gaseous (bis(trimethylsilyl)amido)diethylindium (InEt2(hmds)), In atom (bonded to N and 2 C), free molecule by HSE06 ΔSCF on r²SCAN+rVV10 geometries (remark: its lab check passed, but lacked some of these elements; its calibration, in a metal, may not carry over) → core-level In 3d5/2 binding energy (from the vacuum level, calibrated to one measured line) 450.27 eV
otherwise H-saturated Si(110) surface, band of the bend of SiH bonded to two Cl and Si (the higher in wavenumber of 2 such; one mode per cell) at the reacting site after the step SiH2Cl2(g) → SiHCl2* + H* (at two bonded surface atoms (bare Si and bare Si)), simulation cell of 1.3 nm² by r²SCAN+rVV10 (remark: the product may have lower forms) → harmonic wavenumber 795 cm-1, harmonic wavenumber with D in place of H 584 cm-1